At the r2SCAN+rVV10 level, a Pnma NaMgF3 (001)/P-3m1 CaMg2Bi2 (01-11) junction, lattice match 2 shows an interfacial work of separation of 0.761 J m-2, a shortest distance across the interface of 1.96 angstrom and an interfacial dipole energy of -2.24 eV.